Within HSEsol, PtTeSeS3 [P1] (remark: doubtful: it includes the strain energy of another functional's geometry) is found to have a ΔH_mix relative to PtTeSe4 (C2/m) and PtTeS4 (C2/m) of -0.644 meV/atom.